{"formula": "ZnHgSe₂", "sg": "P3m1, trigonal", "xc": "Stillinger-Weber (force field)", "polycrystalline shear modulus in the Voigt-Reuss-Hill approximation [GPa]": 22.50, "VRH Young's modulus [GPa]": 59.88, "elastic stiffness c11 [GPa]": 100.4, "elastic stiffness c12 [GPa]": 47.21, "elastic stiffness c13 [GPa]": 38.59, "elastic stiffness c33 [GPa]": 84.54}
{"formula": "K4HBr3", "sg": "Pm-3m", "xc": "PBE", "polycrystalline shear modulus in the Voigt-Reuss-Hill approximation [GPa]": 7.63, "VRH Young's modulus [GPa]": 19.31, "highest Γ-point phonon frequency of the simulation cell [cm^-1]": 280.2, "isotropic Poisson ratio (VRH)": 0.266, "aggregate compressional wave velocity VP [km s⁻¹]": 3.216, "transverse sound velocity vt of the polycrystalline aggregate [km s⁻¹]": 1.815}
{"formula": "galena (PbS)", "sg": "Fm-3m", "xc": "PBEsol", "polycrystalline shear modulus in the Voigt-Reuss-Hill approximation [GPa]": 33.25, "VRH Young's modulus [GPa]": 84.30, "elastic stiffness c11 [GPa]": 149.4, "elastic stiffness c12 [GPa]": 15.93, "elastic stiffness c44 [GPa]": 20.02, "expt.": "shear modulus 33 GPa (cubic, polycrystal, 293 K), Young's modulus 84 GPa (cubic, polycrystal, 293 K, isotropic average from single-crystal data), C11 127 GPa (rock salt, 300 K), C12 28.9 GPa (galena, 298 K), C44 25 GPa (single crystal)"}
{"formula": "GeSiC2", "sg": "P-4m2", "case": "+1% biaxial strain in the (100) plane", "xc": "PBEsol", "polycrystalline shear modulus in the Voigt-Reuss-Hill approximation [GPa]": 164.2, "VRH Young's modulus [GPa]": 382.5, "energy difference ΔE with respect to the unstrained lattice [meV atom⁻¹]": 3.282, "mean in-plane stress σ∥ (positive = tensile) [GPa]": 4.928, "isotropic Poisson ratio (VRH)": 0.165}